First-principles data

- monoclinic MoCr<sub>2</sub>Li<sub>3</sub>O<sub>6</sub> (C2/m): GGA-PBEsol (remark: doubtful: the cell and its end members may not have kept one structure) energy of mixing from LiMoO2 and LiCrO2 in the R-3m structure 35.92 meV/atom